## AcMg2VN4 [Pmn21]
r2SCAN meta-GGA results
field gradient Vzz (Mg): -1.05 ×10²¹ V/m²
field gradient's asymmetry (Mg): 0.90
quadrupole coupling size (Mg): 5.06 MHz
highest NQR line (Mg): 1.36 MHz
field gradient Vzz (Ac): 23.4 ×10²¹ V/m²
field gradient's asymmetry (Ac): 0.40